Formula & Symmetry & Theory & Result \\
\hline
MgIn3Ga2O8 & Imm2 & DFT (r2SCAN) & mean distance from In to its 4 nearest neighbours 2.162 Å \\
InGa3Sb4Se4 & Cm & r2SCAN+D3(BJ) & mean distance from In to its 4 nearest neighbours 2.671 Å; mean distance from Ga to its 4 nearest neighbours 2.518 Å \\
InGaScAsS3 & Cm & DFT (r2SCAN) & mean distance from In to its 4 nearest neighbours 2.544 Å \\